Computed values

α-cristobalite SiO2(101) with 4.9 single silanols per nm², reaction O-H* + SbCl3 → O-SbCl2* + HCl (first ligand exchange), 1.63 nm² cell
functional: rev-vdW-DF2//r2SCAN+rVV10
remark: not checked against measurements
ΔE_ads before reaction (negative if bound): -0.60 eV
net reaction energy including product desorption, from separated reactants to separated products: 0.27 eV
E_rxn at the most stable site found (separated products vs. separated reactants): 0.04 eV
reaction energy from separated reactants to adsorbed products, before desorption: -0.05 eV
E_des of the gaseous product: 0.32 eV